Ti5Si4 (Pnma), (001) slab, terminated by half a plane of Ti, with 2 Si, Si, Si, 4 Ti, 4 Ti, Si, Si, 2 Si, 2 Ti and 2 Si beneath by r²SCAN => surface energy γ 2.32 J m-2
C2H3BF4LiN (P21/c) by r2SCAN+rVV10 => ΔE_f -1.61 eV/atom
LuVO3 perovskite by r2SCAN+U => net magnetic moment μ 0.40 μB/atom
MgS (R3m), Sc-on-Mg substitution (Sc_Mg), Wyckoff site 3a, (x, y, z) = (0, 0, 0.22), atomic chemical potentials minimizing the defect formation energy by r2SCAN with HSE06 band edges (remark: further charges may be stable) => formation energy with the Fermi level at midgap 0.07 eV
Zr3TiO8 (I-42m), interstitial Ti by r2SCAN with HSE06 band edges (remark: further charges may be stable) => ZPL position for hole capture by a center of charge +3 3.28 eV, Franck–Condon relaxation energy on hole trapping by the +3 charge state 1.43 eV, average vibrational quantum for hole capture by a center of charge +3 66 meV, classical activation energy for non-radiative capture of a hole by the defect with charge +3 0.60 eV, photoluminescence peak energy for radiative recombination of a valence-band hole with the defect in charge state +3 1.86 eV, emission FWHM at room temperature for hole capture in charge state +3 0.78 eV
Ba2Ge (Pnma), Ba vacancy, site 4c at 0.02 0.25 0.17, in the growth that favours it most by r2SCAN with HSE06 band edges => formation energy with the Fermi level at midgap 1.32 eV
KCdZn2(BO3)2F (P-31c), (10-10) slab, terminated by Zn2F (out of Zn2B2O2F), with 2 O, B2O2 (out of Zn2B2O2F) and 2 O beneath by r²SCAN => surface energy γ 0.95 J m-2
cubic antiperovskite Ca3GeO, (210) slab, terminated by half a plane of CaGe, with Ca2O beneath, from the bulk band edges by HSE => ionization potential 2.77 eV